Within r2SCAN, a (110)-oriented surface of tetragonal Hf2MnRh (P4/mmm) (4.5 Å thick layer) is found to have a density of states N(E) averaged over approximately EF ± 0.2 eV of 0.793 states/eV per atom, a spin polarization near EF of -31.65 % and a largest atomic spin magnetic moment of 3.217 Bohr magnetons.

The (11-20) surface of NaCd4As3 (R-3m) (11.1 Å film) was studied in LDA, where its density of states N(E) averaged over approximately EF ± 0.2 eV equals 0.088 states/eV per atom.